Simulation summary

At the rev-vdW-DF2 level, solid Pt(C8H8NO)2 (C8H8NO has SMILES CC([O-])=Cc1ccccn1) (molecular crystal, space group P21/c, 2 formula units per primitive cell, hypothetical packing copied from the Pd analogue) (remark: this method missed its lab check on differences between like compounds) shows a change in zero-point vibrational energy (ZPVE) upon sublimation of -3.0 kJ/mol. At the rev-vdW-DF2 level, solid Ba(C11H21N2)2 (C11H21N2 has SMILES CC(=CC(C)=NC(C)C)[N-]C(C)C) (molecular crystal, space group C2/c, 2 formula units per primitive cell, hypothetical packing copied from the Sr analogue) (remark: this method missed its lab check on differences between like compounds) shows a change in zero-point vibrational energy (ZPVE) upon sublimation of -2.9 kJ/mol.